Calculated properties

Crystal  Space group  Case  Method  Remark  Result  observed
BiPd$_6$Zn  P4/mmm  magnesium substitutional on bismuth, site fraction 1/4  r2SCAN+SOC  doubtful: it includes the strain energy of another functional's geometry  substitutional energy -0.9 eV  -
Ga$_4$In$_4$Mg  I4/mmm  (001) surface plane, 9.4-Å-thick slab  HSE  doubtful  density of states N(E) averaged over approximately E$_F$ ± 0.2 eV 0.286 states/eV per atom  -
Ca3PdZn8  C2/m  (100) surface, 4.4 Å film  optB88-vdW  -  density of states N(E) averaged over approximately E$_F$ ± 0.2 eV 0.586 states/eV per atom  -
C$_2$CuNa  P4/mmm  (110) surface plane, 13.1-Å-thick slab  GGA-PBEsol  -  calculated energy gap 1.1 eV  -
B-tantala  -  -  SG4  -  calculated energy gap 3.1 eV  Ta2O5 (phase not stated): band gap = 4.2 eV (300 K)
Sr2PdNi3As4  P-4m2  -  GGA-PBEsol  -  density of states N(E) averaged over approximately E$_F$ ± 0.4 eV 0.583 states/eV per atom  -
Nb$_2$S$_7$TeW$_2$  P3m1  neutral oxygen in an interstitial position, supercell of 36 atoms  HSE12s  -  density of states N(E) averaged over approximately E$_F$ ± 0.4 eV 0.299 states/eV per atom  -
Hf$_3$Zn$_2$  P4/mmm  -  r²SCAN  -  density of states N(E) averaged over approximately E$_F$ ± 0.2 eV 0.545 states/eV per atom  -
Ag$_6$GeO$_8$S  I4$_1$/amd  -  HSE  doubtful: it includes the strain energy of another functional's geometry  E$_f$ -0.8 eV atom⁻¹  -
AsGa$_2$N  R3m  neutral gallium-on-arsenic antisite, 28-site supercell, all Δμ = 0 relative to the elemental phases  LAK  doubtful: it includes the strain energy of another functional's geometry  formation energy E$_f$ 1.4 eV  -
O$_4$TaV  P2$_1$/c  -  PBEsol+DMFT  -  max. long-lived d moment (PM state) 1.945 μ_B; largest instantaneous d-shell moment m$_{inst}$ 2.154 μ_B  -
N$_3$WY  Pmc2$_1$  (010) surface plane, 5.9-Å-thick slab  HISS  -  calculated lowest direct band-gap energy E$_{dir}$ 3.446 eV  -
AgAlZr  Cmcm  -  PET-OMAD-S (machine-learned potential)  -  modulus of rigidity (Hill average) 50.59 GPa; VRH Young's modulus 131.2 GPa; Voigt-Reuss-Hill Poisson ratio ν$_{VRH}$ 0.297; longitudinal sound speed in the polycrystalline material 5.021 km s⁻¹; transverse acoustic velocity v$_T$ in polycrystalline form 2.700 km s⁻¹; Debye temperature derived from elastic moduli 342.3 K  -
Pt4SnGe3Se4  P1  -  HSE  -  E$_f$ -0.7 eV atom⁻¹  -
GeLiPdSc  F-43m  -  GGA-PBEsol  -  E$_f$ -0.8 eV atom⁻¹  -
CaIn$_2$O$_6$Sn  R3  neutral fluorine in an interstitial position, supercell of 30 atoms  r²SCAN  -  net spin magnetic moment per cell 0.997 μ_B; maximum site-projected spin moment 0.201 μ_B  -
germanium monoxide  Pca2$_1$  sheet, thickness of 2 layers  r2SCAN+rVV10  -  ionisation energy 5.6 eV  -
Ge$_2$PdY$_3$Zn$_3$  P31m  neutral vacancy on the yttrium sublattice, supercell of 54 atoms  GGA-PBEsol  -  density of states N(E) averaged over approximately E$_F$ ± 0.4 eV 0.433 states/eV per atom  -
In5Sn2Bi5  C2/m  Mg substituting for Bi (12-fold site), 1 in 15  GGA-PBEsol  -  a-axis lattice constant 11.48 Å; b-axis length 5.017 Å; length of lattice vector c 12.78 Å; avg. dopant–NN distance (12 neighbors) 3.391 Å; relative change in volume per atom -0.832 %  -
AlN$_4$ScY$_2$  C2/m  zirconium substitutional on yttrium, site fraction 1/8  MACE-MPA-0 (machine-learned potential)  -  substitutional energy -0.6 eV  -
RbLiZnO2  C2/m  (100) surface, 14.3 Å film  HSE  -  calculated energy gap 2.8 eV  -
Ba$_5$Bi$_2$O$_2$  C2/m  -  HSE  doubtful  harmonic average of the effective mass of holes over crystal directions 1.229 m₀  -
La$_2$Sb  P4/nmm  (101) surface plane, 12.3-Å-thick slab  GGA-PBEsol  -  specific surface energy 1.0 J/m2  -
P$_4$Pd$_2$Sr  -  (100) film, slab thickness of about 10 Å, surface indexed in the ordered cell  GGA-PBEsol  doubtful  workfunction 4.5 eV  -
polar orthorhombic zirconium dioxide  -  rhenium substitutional on zirconium, site fraction 1/8  HISS  -  calculated widest band gap in the vicinity of the Fermi level 3.839 eV; calculated HOMO-LUMO gap 3.839 eV; net spin magnetic moment per cell 3 μ_B  undoped ZrO2 (phase not stated): band gap = 5.8 eV
La$_2$SbSe  R-3m  (11-20) surface plane, 11.1-Å-thick slab  GGA-PBEsol  -  specific surface energy 1.0 J/m2  -
C$_3$Mo$_2$Zr$_2$  R3m  neutral vacancy on the zirconium sublattice (6-fold site), supercell of 28 atoms  HSE  -  density of states N(E) averaged over approximately E$_F$ ± 0.4 eV 0.384 states/eV per atom  -
Nb3MoCN2 (1 0 0)  Immm, orthorhombic  8.7 Å thin film  HSE  -  calculated energy gap 0.0 eV  -
Nb$_2$S$_{10}$Sn$_3$  C2/m  sheet, 1 monolayer  r2SCAN+D3(BJ)  -  mean nearest-neighbour distance 2.469 Å; distance between the outermost atomic planes 3.230 Å; a-axis lattice constant 3.578 Å; b-axis length 32.37 Å  -
AgCa$_2$Cu$_2$  C2/c  (100) surface plane, 14.2-Å-thick slab  HSE  doubtful: it includes the strain energy of another functional's geometry  specific surface energy 0.7 J/m2  -
As$_2$Rh$_2$Y  P4/nmm  neutral vacancy on the yttrium sublattice, 30-site supercell, all Δμ = 0 relative to the elemental phases  r2SCAN-L  doubtful: it includes the strain energy of another functional's geometry  formation energy E$_f$ 3.6 eV  -
Ir$_8$Pd  I4/mmm  (100) surface plane, 8.1-Å-thick slab  PBEsol+DMFT  -  calculated energy gap 0.0 eV  -